Calculations on *CH$_2$C → *CHC + *H over Ir(211) with optB88-vdW//rev-vdW-DF2 (remark: not checked against measurements) yield a reaction energy (each species adsorbed separately) of -0.48 eV.